Task: estimate the RPBE result for a single Mo adatom at a close-packed step, with Sn in every second site of its edge, of Mo(110) (remark: the same calculation in r2SCAN+rVV10 missed its lab check on metal adatoms; the adatom is metastable, as it's lower once it enters or rearranges the surface; the added element's arrangement is assumed).
Answer: adsorption energy at the step's foot, from the free atom (negative if bound) -5.021 eV

Task: estimate the RPBE result for an isolated Rh adatom at an Ti-alloyed B-type step edge on Rh(111) (Ti in alternate edge sites) (remark: the same calculation in r2SCAN+rVV10 missed its lab check on metal adatoms; the adatom is metastable, as it's lower once it enters or rearranges the surface; the added element's arrangement is assumed).
Answer: adsorption energy at the step's foot, from the free atom (negative if bound) -4.621 eV

Task: estimate the r2SCAN+rVV10 result for a single Ir adatom at an A step (with a square microfacet) of Cu(111) (remark: this method missed its lab check on metal adatoms; the adatom is metastable, as it's lower once it enters or rearranges the surface).
Answer: adsorption energy at the step's foot, from the free atom (negative if bound) -5.714 eV

Q: What does DFT-PBEsol give for an isolated Ir adatom at an Bi-alloyed B-type step edge on Ir(111) (Bi in alternate edge sites) (remark: the same calculation in r2SCAN+rVV10 missed its lab check on metal adatoms; the adatom is metastable, as it's lower once it enters or rearranges the surface; the added element's arrangement is assumed)?
A: The adsorption energy at the step's foot, from the free atom (negative if bound) is -6.951 eV.

Q: What does DFT-PBEsol give for an isolated Ru adatom at the B-type step of Ru(0001), triangular microfacet, with every third step-edge site occupied by Ti (remark: the same calculation in r2SCAN+rVV10 missed its lab check on metal adatoms; the adatom is metastable, as it's lower once it enters or rearranges the surface; functionals disagree on its spin; the added element's arrangement is assumed)?
A: The adsorption energy at the step's foot, from the free atom (negative if bound) is -6.892 eV.

Task: estimate the DFT-PBEsol result for an W adatom at a close-packed step edge on W(110) (remark: the same calculation in r2SCAN+rVV10 missed its lab check on metal adatoms).
Answer: adsorption energy at the step's foot, from the free atom (negative if bound) -8.361 eV

Task: estimate the r2SCAN+rVV10 result for a single Cu adatom at an A step (with a square microfacet) of fcc Co(111) (remark: this method missed its lab check on metal adatoms).
Answer: adsorption energy at the step's foot, from the free atom (negative if bound) -3.954 eV

Q: What does RPBE give for a single Ir adatom at a close-packed step of Ta(110) (remark: the same calculation in r2SCAN+rVV10 missed its lab check on metal adatoms)?
A: The adsorption energy at the step's foot, from the free atom (negative if bound) is -7.973 eV.

Q: What does DFT-PBEsol give for a single Cu adatom at an A step (with a square microfacet) of Al(111) (remark: the same calculation in r2SCAN+rVV10 missed its lab check on metal adatoms)?
A: The adsorption energy at the step's foot, from the free atom (negative if bound) is -4.095 eV.